Computed values

Crystal; Symmetry; Functional; Mean bond length between the Cl site and its 3 nearest neighbours [Å]
CaSnCl4; C2/m; r2SCAN+rVV10; 2.797